hexagonal CuS
functional: r²SCAN
abs. cross section per particle volume (small sphere in water, 400–700 nm): 11 μm²/μm³
abs. cross section per particle volume (small sphere in water, 700–1350 nm): 24 μm²/μm³

hexagonal Ni₂SnTe [#187]
functional: r²SCAN
L* (CIELAB colour): 74
a* (CIELAB colour): 3
CIE 1976 b* coordinate: 1
C* (CIELAB color): 3